DFT results

At the rev-vdW-DF2 level, C5H5 adsorbed on Ru(10-15) (supercell area of 1.69 nm²) (remark: not checked against measurements) shows an average formation energy per adsorbate at a coverage of 0.6 nm⁻², relative to gas-phase CH4 and H2 of 3.27 eV, an average formation energy per adsorbate at a coverage of 1.2 nm⁻², relative to gas-phase CH4 and H2 of 3.40 eV, an average formation energy per adsorbate at a coverage of 1.8 nm⁻², relative to gas-phase CH4 and H2 of 3.45 eV, an average formation energy per adsorbate at a coverage of 2.4 nm⁻², relative to gas-phase CH4 and H2 of 3.46 eV, an average formation energy per adsorbate at a coverage of 3.0 nm⁻², relative to gas-phase CH4 and H2 of 3.75 eV and an average formation energy per adsorbate at a coverage of 3.5 nm⁻², relative to gas-phase CH4 and H2 of 4.10 eV.

At the r²SCAN+rVV10 level, MoO2Cl2 adsorbed on a full inhibitor layer of (dimethylamino)trimethylsilane (bound by SiMe3(NMe2) + H* → SiC3H9* + C2H7N; 2.5 per nm²), less one molecule per cell, on amorphous HfO2 surface bearing 6.7 OH groups per nm² (surface cell area 1.19 nm²) (remark: not checked against measurements; one patch of a glass that a learned potential made) shows an adsorption energy for molecular (undissociated) adsorption, negative if favorable of -1.61 eV.